DFT results

Task: estimate the GGA-PBEsol result for ZnCuAgY₃Li₃ (space group No. 174).
Answer: electronic DOS in a window of about ±0.2 eV centered on the Fermi energy 0.971 states/eV per atom

Q: What does GGA-PBEsol give for Mn4FePtCo4 (space group P4mm)?
A: The electronic DOS in a window of about ±0.2 eV centered on the Fermi energy is 1.000 states/eV per atom, the spin polarisation near the Fermi level is 54.21 %, the modulus of rigidity (Hill average) is 97.32 GPa, the E_Hill is 254.2 GPa, the C11 is 299.6 GPa and the C12 is 162.9 GPa.

Task: estimate the r²SCAN result for AlRu₅Ta₄ (space group No. 123).
Answer: electronic DOS in a window of about ±0.2 eV centered on the Fermi energy 0.694 states/eV per atom

Task: estimate the r2SCAN+rVV10 result for CoLuC₂ (space group No. 129).
Answer: electronic DOS in a window of about ±0.2 eV centered on the Fermi energy 0.172 states/eV per atom